Calculations on the sodium barium lutetium fluoride NaBaLuF6 [P312] with r2SCAN yield a magnetic moment of 0.00 μ_B/atom.
Calculations on the La-Eu-Pd compound LaEu3Pd4 [Im-3m] with r2SCAN yield a magnetic moment of 2.64 μ_B/atom.
With r2SCAN, we obtain for the tantalum nitride TaN [P6_3/mmc] a magnetic moment of 0.00 μ_B/atom.
With r2SCAN, we obtain for PbSbTe2 [R-3m] a magnetic moment of 0.00 μ_B/atom.
With r2SCAN+rVV10, we obtain for NaMo3Te3 [P63/m] a magnetic moment of 0.00 μ_B/atom.
With r2SCAN+rVV10, we obtain for the scandium telluride Sc2Te3 [Fddd] a magnetic moment of 0.00 μ_B/atom.
Calculations on AgLiGe2Te3 [R3m] with r2SCAN+rVV10 yield a magnetic moment of 0.00 μ_B/atom.
With r2SCAN, we obtain for the sodium indium titanium oxide NaInTi2O6 [Pmn2_1] a magnetic moment of 0.00 μ_B/atom.
With r2SCAN, we obtain for the sodium barium mercury antimonide Na2BaHgSb2 [P3m1] a magnetic moment of 0.00 μ_B/atom.
Calculations on the sodium gold fluoride NaAuF4 [I4/mcm] with r2SCAN yield a magnetic moment of 0.00 μ_B/atom.
With r2SCAN+rVV10, we obtain for VNa3SeS3 [Cc] a magnetic moment of 0.00 μ_B/atom.
Calculations on Tl(CN)2 [I41/a] with r2SCAN yield a magnetic moment of 0.00 μ_B/atom.
With r2SCAN+rVV10, we obtain for the strontium bismuth telluride SrBi2Te4 [R-3m] a magnetic moment of 0.00 μ_B/atom.
With r2SCAN, we obtain for the Li-Pd-Zn-Ga compound Li5Pd4Zn2Ga7 [P-3m1] a magnetic moment of 0.00 μ_B/atom.
Calculations on the Ba-La-Pt compound BaLaPt2 [P2_1/m] with r2SCAN yield a magnetic moment of 0.00 μ_B/atom.
With r2SCAN+rVV10, we obtain for BaCl2O4 [C2/m] a magnetic moment of 0.00 μ_B/atom.